DFT (r2SCAN) predicts that LiNb2O5 [#2] has a bulk modulus of 115 GPa. strained cells' stresses (r2SCAN) gives Cu2MgSiTe4 [I-42m] (temperature: 300, bands: hse06, carriers: electrons, doping: 19) a longitudinal modulus, as AMSET was given it of 83 GPa. r2SCAN+rVV10 gives BiAs2S4 [#1] a calculated band gap of 1.4 eV. hybrid DFT (HSE06) gives huntite-type neodymium gallium borate (remark: 4f levels left out) a calculated least direct gap of 6.80 eV and a calculated band gap with spin-orbit coupling of 6.61 eV.